Simulation summary

| formula | case | method | result |
|---|---|---|---|
| α-cristobalite SiO2(101) with 4.9 single silanols per nm² | band of the Si-O stretch of OH bonded to Si (mixed with the bend of OH bonded to Si; motion of the slab's own bonds; 5 modes per cell) at the reacting site before the step O-H* + Hf(NEt2)4 → O-Hf(NEt2)3* + HNEt2, 1.6 nm² cell | r2SCAN+rVV10 | mean length of the bonds involved in the stretch 1.630 Å; interatomic force constant along the bond axis, from the Cartesian Hessian 26.4 eV/Å²; share of the assigned vibration in the band 51 % |
| β-Si3N4(0001) with 6.0 NH2/nm² and 6.0 NH/nm² | band of the N-H stretch of hydrogen-bonded NH bonded to two Si (the higher in wavenumber of 2 such; one mode per cell) at the reacting site before the step N-H* + N-Hf(NH2)3* → (N)2Hf(NH2)2* + NH3 (earlier: HfCl4 binds at N-H and loses Cl as HCl, then NH3 replaces the grafted group's Cl with NH2, releasing HCl (three times)), slab model with a cell area of 1.5 nm² | r2SCAN+rVV10 | mean length of the bonds involved in the stretch 1.019 Å; interatomic force constant along the bond axis, from the Cartesian Hessian 38.4 eV/Å²; H···N hydrogen-bond length 2.09 Å |